Simulation summary

We ran DD-PBE0 on HSE06 geometries on a substitutional gold atom neighboring a substitutional boron atom in Si (charge +1, spin 1/2, about C3v symmetry, nucleus: Si with 3 Si at 2.35 to 2.37 Å and 1 Au at 2.51 Å, 4.09 Å from the atom with the most spin, mean of 3 alike) (remark: sensitive to the k-mesh; rough, as it's sensitive to the k-mesh; the isotropic part lacks core polarization) and found that its isotropic ²⁹Si hyperfine parameter A_iso is -13.5 MHz and its anisotropic ²⁹Si hyperfine constant b (A∥ = a + 2b) is -4.10 MHz.